DFT results

Compound, System, Theory, Remark, Result
"free-standing Hf₀.₅Zr₀.₅O₂ slab (parent phase: monoclinic P21/c, orientation: (001), cation layers: 6)", "alternate Hf and Zr planes, 2×1 cell, no passivation, 2 Sc for Hf and 1 V_O per 53 Å² of cell area, dopants just beneath the outermost cation layer of the face with the lower vacuum level before doping", r²SCAN+rVV10, not checked against measurements, "Sc substitution energy, bixbyite-structure Sc₂O₃ consumed and monoclinic HfO₂ produced 0.548 eV per Sc; dopant-induced change in the vacuum energy difference across the slab (surface with higher E_vac before doping minus the opposite surface) -0.43 eV"
"free-standing ZrO₂ slab (parent phase: monoclinic P21/c, orientation: (001), cation layers: 6)", "2×1, no adsorbates, 2 Sc_Zr + 1 V_O / 54 Å², dopants in the outermost cation layer", one-shot HSE06 on r²SCAN+rVV10 orbitals and geometries, not checked against measurements, "Sc substitution energy, bixbyite-structure Sc₂O₃ consumed and monoclinic ZrO₂ produced 0.018 eV per Sc"